First-principles data

Calculations on TiTaN₂ (Pmmn) (on the lattice of TiMoN2) with GGA-PBEsol yield an electron-phonon coupling strength λ of 0.336 and an electron mean free path at 300 K of 7.589 nm. Calculations on TiWPtAl5 (Pmm2) with r²SCAN yield an electron-phonon coupling strength λ of 0.610 and an electron mean free path at 300 K of 3.962 nm. With r²SCAN, we obtain for AgInSn (Ima2) an electron-phonon coupling strength λ of 0.977 and an electron mean free path at 300 K of 5.066 nm. Calculations on rutile IrO₂ (-1% uniaxial strain along [110]) with GGA-PBEsol yield an electron-phonon coupling strength λ of 0.153 and an electron mean free path at 300 K of 16.82 nm. Calculations on ScHfCo4 (F-43m) with r²SCAN yield an electron-phonon coupling strength λ of 0.312 and an electron mean free path at 300 K of 3.422 nm. With r²SCAN, we obtain for CaAuSi (Pmma) an electron-phonon coupling strength λ of 0.317 and an electron mean free path at 300 K of 11.31 nm. With r²SCAN, we obtain for ordered W₀.₈Mo₀.₂ (C2/m) an electron-phonon coupling strength λ of 0.283 and an electron mean free path at 300 K of 17.21 nm. Calculations on Ta₂NbCN₂ (Ama2) (on the lattice of Ta2VCN2) with r²SCAN yield an electron-phonon coupling strength λ of 0.334 and an electron mean free path at 300 K of 9.430 nm.